Computed values

SrLaCoO4 (C2/m), double counting: following, kelvin: 600 by PBEsol+DMFT at 600 K, paramagnetic -> largest long-lived local moment of the paramagnet along a single axis from dynamical mean-field theory 3.6 μB, largest equal-time local moment ⟨m_z²⟩^(1/2) from dynamical mean-field theory (DMFT) 3.66 μB
K₂AgCuF₆ (Fm3̄m, No. 225), double counting: following, kelvin: 600 by PBEsol+DMFT at 600 K, paramagnetic -> largest long-lived local moment of the paramagnet along a single axis from dynamical mean-field theory 0.9 μB, largest equal-time local moment ⟨m_z²⟩^(1/2) from dynamical mean-field theory (DMFT) 0.97 μB
Li₂CrO₃ (C2/c, No. 15), double counting: fixed, kelvin: 600 by PBEsol+DMFT at 600 K with a fixed double counting, paramagnetic -> largest long-lived local moment of the paramagnet along a single axis from dynamical mean-field theory 1.9 μB, largest equal-time local moment ⟨m_z²⟩^(1/2) from dynamical mean-field theory (DMFT) 2.33 μB
Fe₂O(PO₄) (C2/c, No. 15), double counting: fixed, kelvin: 600 by PBEsol+DMFT at 600 K with a fixed double counting, paramagnetic -> largest long-lived local moment of the paramagnet along a single axis from dynamical mean-field theory 4.1 μB, largest equal-time local moment ⟨m_z²⟩^(1/2) from dynamical mean-field theory (DMFT) 4.13 μB
LiMgFeF₆ (Pc, No. 7), double counting: following, kelvin: 600 by PBEsol+DMFT at 600 K, paramagnetic -> largest long-lived local moment of the paramagnet along a single axis from dynamical mean-field theory 4.8 μB, largest equal-time local moment ⟨m_z²⟩^(1/2) from dynamical mean-field theory (DMFT) 4.83 μB
Li₂FeO₃ (Cc, No. 9), double counting: following, kelvin: 600 by PBEsol+DMFT at 600 K, paramagnetic -> largest long-lived local moment of the paramagnet along a single axis from dynamical mean-field theory 3.8 μB, largest equal-time local moment ⟨m_z²⟩^(1/2) from dynamical mean-field theory (DMFT) 3.95 μB
Li₆NiCl₈ (Fm3̄m, No. 225), double counting: following, kelvin: 600 by PBEsol+DMFT at 600 K, paramagnetic -> largest long-lived local moment of the paramagnet along a single axis from dynamical mean-field theory 1.9 μB
manganese(II) aluminate spinel, double counting: following, kelvin: 600 by PBEsol+DMFT at 600 K, paramagnetic -> largest long-lived local moment of the paramagnet along a single axis from dynamical mean-field theory 4.8 μB, largest equal-time local moment ⟨m_z²⟩^(1/2) from dynamical mean-field theory (DMFT) 4.84 μB
CoSeO₃·H₂O (P1̄, No. 2), double counting: following, kelvin: 1200 by PBEsol+DMFT at 1200 K, paramagnetic -> largest long-lived local moment of the paramagnet along a single axis from dynamical mean-field theory 2.9 μB, largest equal-time local moment ⟨m_z²⟩^(1/2) from dynamical mean-field theory (DMFT) 2.91 μB
SrMnCl₄ (I4₁/a, No. 88), double counting: following, kelvin: 600 by PBEsol+DMFT at 600 K, paramagnetic -> largest long-lived local moment of the paramagnet along a single axis from dynamical mean-field theory 4.9 μB
LaCoO3 (Cm), double counting: following, kelvin: 600 by PBEsol+DMFT at 600 K, paramagnetic -> largest long-lived local moment of the paramagnet along a single axis from dynamical mean-field theory 3.7 μB, largest equal-time local moment ⟨m_z²⟩^(1/2) from dynamical mean-field theory (DMFT) 3.72 μB
Li₂Fe(SO₄)₂ (P3̄, No. 147), double counting: following, kelvin: 600 by PBEsol+DMFT at 600 K, paramagnetic -> largest long-lived local moment of the paramagnet along a single axis from dynamical mean-field theory 3.9 μB, largest equal-time local moment ⟨m_z²⟩^(1/2) from dynamical mean-field theory (DMFT) 3.90 μB
LiNiMnO₄ (Imma, No. 74), u: 12.0, double counting: following, kelvin: 600 by PBEsol+DMFT at 600 K with U = 12 eV, paramagnetic -> largest long-lived local moment of the paramagnet along a single axis from dynamical mean-field theory 3.0 μB, largest equal-time local moment ⟨m_z²⟩^(1/2) from dynamical mean-field theory (DMFT) 3.15 μB
SrCu₂O₃ (Cmmm, No. 65), u: 8.4, double counting: following, kelvin: 600 by PBEsol+DMFT at 600 K with U = 8.4 eV, paramagnetic -> largest long-lived local moment of the paramagnet along a single axis from dynamical mean-field theory 0.8 μB, largest equal-time local moment ⟨m_z²⟩^(1/2) from dynamical mean-field theory (DMFT) 0.90 μB
orthorhombic SrCuO₂, double counting: following, kelvin: 600 by PBEsol+DMFT at 600 K, paramagnetic -> largest long-lived local moment of the paramagnet along a single axis from dynamical mean-field theory 0.8 μB, largest equal-time local moment ⟨m_z²⟩^(1/2) from dynamical mean-field theory (DMFT) 0.93 μB
spinel Cu₂GeO₄ (I4₁/amd, No. 141), double counting: following, kelvin: 600 by PBEsol+DMFT at 600 K, paramagnetic -> largest long-lived local moment of the paramagnet along a single axis from dynamical mean-field theory 0.9 μB, largest equal-time local moment ⟨m_z²⟩^(1/2) from dynamical mean-field theory (DMFT) 0.94 μB
Mn₅O₈ (R3̄m, No. 166), double counting: following, kelvin: 600 by PBEsol+DMFT at 600 K, paramagnetic -> largest long-lived local moment of the paramagnet along a single axis from dynamical mean-field theory 4.8 μB, largest equal-time local moment ⟨m_z²⟩^(1/2) from dynamical mean-field theory (DMFT) 4.81 μB
Li₂NiAlO₄ (P1̄, No. 2), double counting: fixed, kelvin: 600 by PBEsol+DMFT at 600 K with a fixed double counting, paramagnetic -> largest long-lived local moment of the paramagnet along a single axis from dynamical mean-field theory 1.0 μB, largest equal-time local moment ⟨m_z²⟩^(1/2) from dynamical mean-field theory (DMFT) 1.34 μB
KBa2CuO2Cl3 (P4/mmm), double counting: following, kelvin: 600 by PBEsol+DMFT at 600 K, paramagnetic -> largest long-lived local moment of the paramagnet along a single axis from dynamical mean-field theory 0.8 μB, largest equal-time local moment ⟨m_z²⟩^(1/2) from dynamical mean-field theory (DMFT) 0.92 μB
CsMgFeTe₃ (Cmcm, No. 63), double counting: fixed, kelvin: 600 by PBEsol+DMFT at 600 K with a fixed double counting, paramagnetic -> largest long-lived local moment of the paramagnet along a single axis from dynamical mean-field theory 3.0 μB, largest equal-time local moment ⟨m_z²⟩^(1/2) from dynamical mean-field theory (DMFT) 3.15 μB
MnVO3 (R-3), double counting: following, kelvin: 600 by PBEsol+DMFT at 600 K, paramagnetic -> largest long-lived local moment of the paramagnet along a single axis from dynamical mean-field theory 4.8 μB, largest equal-time local moment ⟨m_z²⟩^(1/2) from dynamical mean-field theory (DMFT) 4.78 μB
K₃Cu₃MnF₁₂ (C2/c, No. 15), double counting: following, kelvin: 1200 by PBEsol+DMFT at 1200 K, paramagnetic -> largest long-lived local moment of the paramagnet along a single axis from dynamical mean-field theory 3.9 μB, largest equal-time local moment ⟨m_z²⟩^(1/2) from dynamical mean-field theory (DMFT) 3.97 μB
CaMnCl₄ (I4₁/a, No. 88), double counting: following, kelvin: 600 by PBEsol+DMFT at 600 K, paramagnetic -> largest long-lived local moment of the paramagnet along a single axis from dynamical mean-field theory 4.9 μB
Al₃CrO₆ (R3, No. 146), double counting: following, kelvin: 600 by PBEsol+DMFT at 600 K, paramagnetic -> largest long-lived local moment of the paramagnet along a single axis from dynamical mean-field theory 2.9 μB, largest equal-time local moment ⟨m_z²⟩^(1/2) from dynamical mean-field theory (DMFT) 3.07 μB